We ran PBEsol + Landauer transport on the Mo-decorated Σ9 (221)[1-10] symmetric tilt grain boundary in fcc Cu (occupying Cu lattice sites, 2.61 solutes per nm²) (remark: the same calculation in r2SCAN missed its lab check on pure metals' clean boundaries; what a magnetic solute adds depends strongly on the functional; the functionals differ on the solute's moment; may not be converged; its magnetic state is unsure) and found that its excess specific resistance relative to the clean boundary is 0.757 fΩ m², its specific resistance is 1.00 fΩ m², its mean electron reflection probability is 53.4 % and its areal Landauer conductance is 0.5318 ×10¹⁵ S/m². We ran LAK + Landauer transport on O at the 77° (9 -5 -4 -3)/(-3 8 -5 -7) asymmetric GB in hcp Ru (lowest-energy solute arrangement identified, 4.35 per nm²) (remark: the same calculation in r2SCAN missed its lab check on pure metals' clean boundaries) and found that its excess specific resistance relative to the clean boundary is 0.124 fΩ m², its specific resistance is 0.836 fΩ m², its mean electron reflection probability for incidence from the (9 -5 -4 -3) grain is 55.4 %, its mean electron reflection probability for incidence from the (-3 8 -5 -7) grain is 58.8 % and its areal Landauer conductance is 0.6833 ×10¹⁵ S/m². When interstitial N impurity at the asymmetric Σ75 grain boundary (3 -4 0)/(2 -11 10) of bcc Mo, misorientation angle 52.2° (site 1 of 147, sorted from most to least stable with an ML potential, 0.67 solute atoms nm⁻²) is calculated with PBEsol + Landauer transport (remark: the same calculation in r2SCAN missed its lab check on pure metals' clean boundaries), the excess specific resistance relative to the clean boundary is 0.023 fΩ m², the specific resistance is 0.929 fΩ m², the mean electron reflection probability for incidence from the (3 -4 0) grain is 53.4 %, the mean electron reflection probability for incidence from the (2 -11 10) grain is 52.7 % and the areal Landauer conductance is 0.5708 ×10¹⁵ S/m².